Calculated properties

Q: What does r²SCAN+rVV10 give for a Cl atom (bonded to Ti of the surface) of reacted SiMeCl3 (split into CH3Cl2Si (on Ti) and Cl (on Ti)) on clean (100) surface of TiN (0.86 nm⁻² coverage) (remark: other products may be lower)?
A: The adsorbate–surface Cl–Ti bond length is 2.36 Å and the height along the surface normal, measured from the adsorbate-free slab's topmost heavy atom is 2.4 Å.